Compound	Symmetry	Case	Method	Remark	Result
monoclinic In1 Ir1 O4	No. 14	-	r2SCAN+rVV10	-	shear modulus 84 GPa; Young's modulus 222 GPa
tetragonal Fe2 Gd1 Si2	No. 139	-	DFT-r2SCAN	-	volume 15.8 Å³ per atom
rhombohedral Nb3 Sn2 Ti3	No. 155	(10-11) facet	DFT-r2SCAN	on (10−11), O next to Ti, H to Nb and Ti	energy of H2O's fragments side by side in r2SCAN -2.81 eV
rhombohedral Au1 Ga4 Pd3	No. 146	(11-23) facet	DFT-r2SCAN	-	surface energy 1.10 J/m²